Compound, Space group, Method, net spin moment [μB per atom]
SrCa2Si2As4, C2/c, r²SCAN, 0.00